## gas-phase reaction MoCl3 → MoCl2 + Cl
rev-vdW-DF2//PBE0-D3(BJ) results
reaction enthalpy at 298 K: 411.8 kJ/mol

## amorphous indium-zinc oxide (1:3 In:Zn), O atom (bonded to 1 In and 4 Zn; 2.94 Å from the defect) at an O vacancy (charge 0; the missing O was bonded to 2 In and 2 Zn; nearest metals Zn at 1.5 Å, In at 1.9 Å, In at 2.4 Å, Zn at 2.6 Å and Zn at 3.0 Å)
DFT (r2SCAN) results
remark: not checked against measurements; a learned potential made the glass; it may ionize in a larger cell; includes a lasting rearrangement of the glass; with the core hole its sign may differ
initial-state O 1s binding-energy shift (relative to its element's mean in the defect-free film): -0.08 eV
initial-state O 1s binding-energy shift (relative to the same atom without the defect): -0.17 eV

## methylated amorphous SiO2 (a model of SiOCH), with 2.8 Si-CH3 and 1.4 OH per nm², TaCl5 adsorbed, 1.45 nm² cell, gas at 10 Pa
transition-state theory on ωB97M-V//r²SCAN+rVV10 results
remark: not checked against measurements; one patch of a glass that a learned potential made; the slab may have a lower form
log10 of the equilibrium fractional coverage by the intact molecule, ignoring reactions (250 °C): -4.3

## amorphous InGaZnO4 of low density (5.53 g/cm³), O atom (neighbours Ga at 1.88 Å (which has 4 O), In at 2.04 Å (4 O), In at 2.07 Å (5 O); 2.35 Å from the defect) at an O vacancy (charge +2; the missing O was bonded to 2 In and 1 Ga; nearest metals In at 2.1 Å, In at 2.5 Å, Ga at 2.6 Å, Ga at 3.2 Å and Zn at 3.6 Å)
LAK ΔSCF on r²SCAN geometries results
remark: not checked against measurements; a learned potential made the glass; includes a lasting rearrangement of the glass; without the cell's charged background, about 0.2 eV higher per unit of positive charge
core-level O 1s binding-energy shift (relative to its element's mean in the defect-free film): 0.60 eV

## vacancy–impurity pair (Al vacancy, O on the N site) at the 180° (21-30) domain wall in wurtzite-phase AlN, an IDB* with a kink every 2½ cells, whose step moves those kinks, charge -2, defect at (0.333, 0.667, 0) and (0.333, 0.667, -0.5) of the non-polar parent's cell, one defect per 82 Å² of wall
LDA on r²SCAN+rVV10 geometries results
remark: not checked against measurements; the defect partly reverses its neighbours; a well on the path isn't counted; uncorrected for its images' field, which can attract the wall
highest overall climb for the wall to pass the defect (easier direction): 1.388 eV
highest overall climb for the wall to pass the defect (harder direction): 2.130 eV

## TiN in Fm-3m, F trapped at a vacancy of Ti, F next to 3 Ti and 4 N, including the vacancy's formation, F taken from F2 gas, removed Ti referred to the pure element
DFT (r2SCAN) results
remark: not checked against measurements
solution energy (without zero-point energy): 3.44 eV
solution energy (with zero-point energy): 3.49 eV

## clean Mo(110) surface, surface Mo atom (bonded to 10 Mo, and to Cl of the adsorbate; level with the adsorbate-free surface's top heavy atom; one of 3 alike) beside reacted HCl (split into Cl (on Mo) and H (on Mo)), coverage 0.89 per nm²
r²SCAN+rVV10 results
remark: other products may be lower
shortest bond length Mo-Mo: 2.66 Å
longest bond length Mo-Mo: 3.15 Å
bond length Mo-Cl (to the adsorbate): 2.56 Å

## one added water molecule (whole or as two hydroxyls) in amorphous In-Zn oxide (In:Zn = 1:2), at a site beside a void where it rests at charge 0 as two hydroxyls, with O bonded to In at 2.12 Å, In at 2.20 Å, and O bonded to Zn at 1.99 Å, In at 2.25 Å, In at 2.33 Å
HISS results
remark: a learned potential made the glass; not checked against measurements, and a related check on crystals missed; one site in one model
energy as two hydroxyls less that as the whole molecule: -0.16 eV

## ferroelectric orthorhombic hafnium oxide, Hf vacancy, charge -1, spin 1/2, about C1 symmetry, nucleus: Hf with 7 O at 2.06 to 2.39 Å, 3.23 Å from the atom with the most spin
PBEsol on HSE06 geometries results
remark: the state is in doubt; the electron may be partly the host's own
net spin on the atom (in its Voronoi cell): -0.003 electrons

## gas-phase reaction e + Si(O)HBr → Si(O)H + Br⁺ + 2e
CCSD(T)//ωB97X-D3(BJ) results
remark: not checked against measurements
thermochemical threshold energy at 0 K: 15.39 eV

## clean Ru(0001) surface, reaction [C4H9N]H* + Ru(EtCp)2 → [C4H9N]Ru(EtCp)* + EtCpH (Ru(EtCp)2 = bis(ethylcyclopentadienyl)ruthenium) at a full inhibitor layer of butylamine (bound by BuNH2 → C4H10N* + ½ H2; 2.5 per nm²), 1.57 nm² cell
optB88-vdW//r²SCAN+rVV10 results
remark: not checked against measurements
reaction energy (from the separated reactants to the adsorbed products): 0.88 eV

## gaseous SF5Br, name: bromopentafluorosulfur
binary-encounter-Bethe (BEB) theory on Hartree-Fock orbitals with an ωB97M-V threshold results
remark: not checked against measurements
total electron-impact ionization cross section at 100 eV: 10.2 Å²
total electron-impact ionization cross section at 200 eV: 9.10 Å²
total electron-impact ionization cross section at 500 eV: 5.91 Å²
total electron-impact ionization cross section at 1000 eV: 3.74 Å²

## H-covered Si(001)-2×1 with rebonded SB steps, reaction SiH4(g) + H* → SiH3* + H2(g) (exchange with a surface group; the molecule's Si atom gives one of its own H atoms to the leaving group, and takes the surface's) at a surface Si atom that is rebonded to a step, 4.73 nm² cell
r²SCAN+rVV10 results
remark: not checked against measurements
activation barrier (from the adsorbed state): 2.28 eV
transition-state energy (relative to the separated reactants): 2.08 eV
reverse barrier (from the adsorbed products): 2.28 eV
overall barrier (largest rise from any state to a later one, desorption included): 2.28 eV

## complex formation equilibrium [In(H2O)6]³⁺ + C5H7NO4²⁻ ⇄ [In(C5H7NO4)(H2O)3]⁺ + 3 H2O in aqueous medium, ligand, in any protonation state: L-glutamate
r²SCAN-D4/SMD//B3LYP-D4 with no outer waters results
remark: the same calculation in ωB97M-V/SMD missed its lab check; the method's mean absolute error on like measurements is 8.8 log units
log10 of the binding constant at 25 °C: 29.0

## CO adsorbed on Al/Ir-terminated IrAl(110)
rev-vdW-DF2 results
zero-point energy change on adsorption: 0.08 eV
net Bader charge on the adsorbate: -0.19 e
work function change on adsorption (one adsorbate per 1.02 nm²): 0.11 eV
highest harmonic wavenumber of the adsorbate: 1995 cm-1

## loss of neutral SiH3O from SiCl3(OSiH3)⁻ to form SiCl3⁻ in the gas phase
ωB97M-V//ωB97X-D3(BJ) results
remark: not checked against measurements
dissociation energy at 0 K: 3.22 eV

## La-doped polar orthorhombic ZrO2 (Pca2₁) with La on 6.25% of cation sites and charge-compensating vacancies on 1.56% of O sites, (001) film at -1% biaxial strain, one quasi-random Zr30La2O63 cell, single domain, axis 1 the long one and 3 along the polarization as counted from fluorite
DFT (r2SCAN) results
remark: not checked against measurements
elastic constant C44: 82 GPa
elastic constant C55: 77 GPa
elastic constant C66: 112 GPa

## p(2×2)-O/Ir(111) (0.25 ML, fcc hollow), surface Ir atom (bonded to O and 9 Ir, and to Hf of the adsorbate; 1.3 Å below the adsorbate-free surface's top heavy atom) beside intact adsorbed Hf(NMe2)4, coverage 0.98 per nm²
r²SCAN ΔSCF on r²SCAN+rVV10 geometries results
remark: its lab check passed, but had no case like this
core-level Ir 4f7/2 binding energy (from the Fermi level, calibrated to one measured line): 60.69 eV
core-level Ir 4f7/2 binding-energy shift (relative to the substrate's own line): -0.11 eV
initial-state part of the Ir 4f7/2 shift (relative to the substrate's own line): -0.25 eV
final-state (screening) part of the Ir 4f7/2 shift (relative to the substrate's own line): 0.14 eV

## reaction Al(CH3CH(CH2)CH3)(Cp)* → Al(Cp)* + CH3CH(CH2)CH3* on Al-terminated γ-TiAl(110)
harmonic transition-state theory on rev-vdW-DF2 results
remark: this method missed its lab check on barriers; no saddle, as the path falls straight to the products
log10 of the forward rate constant in s⁻¹ (200 °C): 12.0
log10 of the forward rate constant in s⁻¹ (300 °C): 12.1
log10 of the forward rate constant in s⁻¹ (400 °C): 12.1
log10 of the backward rate constant in s⁻¹ (300 °C, per site at unit coverages): 11.4

## gaseous TiCp2Me2, name: bis(cyclopentadienyl)dimethyltitanium
ωB97M-V//ωB97X-D3(BJ) results
Ti 3d share of the extra electron's orbital in the relaxed anion: 84 %
C 2p share of the extra electron's orbital in the relaxed anion: 9 %
root-mean-square radius of the extra electron's orbital in the relaxed anion: 1.4 Å

## zinc-blende cadmium sulfide in F-43m, As replacing S
DD-RSH-CAM results
remark: this method missed its lab check on levels
emission width at 300 K (electron capture at charge 0): 0.39 eV

## amorphous In-Ga-Zn oxide (In:Ga:Zn = 1:3:6), O vacancy (charge +1; the missing O was bonded to 2 Ga and 1 Zn; nearest metals Ga at 1.5 Å, Ga at 1.6 Å, Zn at 3.0 Å, Zn at 3.1 Å and Zn at 3.5 Å)
HSE06 on r²SCAN geometries results
remark: not checked against measurements; a learned potential made the glass; this form is never the stable one in HSE06
standard deviation of the whole ESR pattern from In, Ga and H hyperfine splittings: 68.7 mT
standard deviation of the whole ESR pattern from In, Ga and H hyperfine splittings (without the nucleus that adds most): 30.6 mT
participation ratio of the spin (as a share of a cell of about 150 atoms): 0.049

## Ir_Co in CoSi2(111) (Si-terminated, site depth 3.8 Å)
BEEF-vdW on rescaled rev-vdW-DF2 geometries results
remark: the same calculation in rev-vdW-DF2 missed its lab check on pure metals; the thin clean slab is slightly more stable with its upper planes slid
substitution energy (Ir taken from solid Ir, Co returned to ferromagnetic solid Co): 0.11 eV

## gaseous SnH3F, name: fluorotrihydridotin
binary-encounter-Bethe (BEB) theory on Hartree-Fock orbitals with an ωB97M-V threshold results
remark: not checked against measurements
electron-impact ionization rate coefficient (Maxwellian electrons, kT = 2 eV): 9.1e-17 m³/s
electron-impact ionization rate coefficient (Maxwellian electrons, kT = 3 eV): 9.2e-16 m³/s
electron-impact ionization rate coefficient (Maxwellian electrons, kT = 5 eV): 6.9e-15 m³/s
electron-impact ionization rate coefficient (Maxwellian electrons, kT = 10 eV): 3.9e-14 m³/s

## Al/Rh-terminated RhAl(110) with adsorbed CH2CCH2
RPBE//rev-vdW-DF2 results
remark: the same calculation in rev-vdW-DF2 missed its lab check
adsorption energy (negative if bound): -0.65 eV
formation energy (against CH4(g) and H2(g)): 4.19 eV

## copper (Cu) in Fm-3m, random distribution of interstitial hydrogen, 5.8 per 100 lattice sites
DFT-PBEsol results
root-mean-square displacement of the atoms from their lattice sites: 0.03 Å
largest principal strain against the perfect crystal at equal volume (in any cell, uncertain by up to 2 points): 0.6 %
mean number of Cu neighbors of an interstitial: 6

## aluminum arsenide (AlAs) in F-43m, P_As at the (110) APB, after sliding sideways from the ideal structure, charge 0
DFT (r2SCAN) results
distance from P to its nearest atom (on the site nearest the fault plane): 2.367 Å
distance from P to its nearest atom (far from the fault): 2.4 Å
relaxation volume (far from the fault): -5.0 Å³

## wurtzite-structure GaN containing 16.7 at.% magnesium and 16.7 at.% hafnium relative to total cations, (0001) film at -2% biaxial strain, one quasi-random Ga32Mg8Hf8N48 cell, single domain
DFT (r2SCAN) results
remark: not checked against measurements
piezoelectric constant e33: 0.99 C/m²
piezoelectric constant e31: -0.60 C/m²
piezoelectric constant e15: -0.38 C/m²
piezoelectric constant e31,f of a clamped film: -0.98 C/m²

## amorphous indium-gallium oxide (2:1 In:Ga), O atom (bonded to 2 In and 2 Ga at 2.03 to 2.21 Å), defect-free, quenched sample 2
HSE06 on r²SCAN geometries results
remark: such values missed their lab check; a learned potential made the glass; the sign means little, as η is near 1
quadrupole coupling C_Q of ¹⁷O: -3.02 MHz

## LuAu3Al7 in R-3c, r2SCAN structure
LAK + Boltzmann transport with a constant relaxation time results
remark: the same calculation in r2SCAN missed its lab check on Hall coefficients for a constant mean free path; so anisotropic that a polycrystal's value can lie far from the mean
ordinary weak-field Hall coefficient at 295 K (negative if electron-like) (field along a): 7.96 ×10⁻¹⁰ m³/C
ordinary weak-field Hall coefficient at 295 K (negative if electron-like) (field along c): 1.22 ×10⁻¹⁰ m³/C
ordinary weak-field Hall coefficient at 295 K (negative if electron-like) (averaged over directions): 5.71 ×10⁻¹⁰ m³/C

## gaseous Sb(SiMe3)3⁻, doublet, anion of: tris(trimethylsilyl)antimony
ωB97X-D3(BJ) results
remark: the ion is at best metastable
shortest Sb-Si distance (center to ligand): 2.497 Å
longest Sb-Si distance (center to ligand): 3.173 Å
smallest Si-Sb-Si angle: 86 degrees
largest Si-Sb-Si angle: 95 degrees

## gaseous BBr3(OMe2)⁻, doublet, in loosely held pieces, anion of: tribromo(dimethyl ether)boron
ωB97X-D3(BJ) results
zero-point energy: 2.169 eV